Simulation summary

- calcium tin selenide (CaSn4Se6) (Cmm2), (010) facet, 8.8 Å thin film: hybrid DFT (HSE06) (remark: doubtful: it includes the strain energy of another functional's geometry) surface energy per unit area 0.16 J/m²
- Sr2AuN (R3m), (11-20) surface, 5.7 Å film: DFT (r2SCAN) surface energy per unit area 0.80 J/m²
- Ta2WMo8 intermetallic (C2/m), (001) facet, 6.8 Å thin film: MACE-MPA-0 (machine-learned potential) surface energy per unit area 3.36 J/m²
- hafnium zirconium nitride (HfZr2N) (R-3m), (11-20) facet, 6.4 Å thin film: DFT (r2SCAN) surface energy per unit area 2.04 J/m²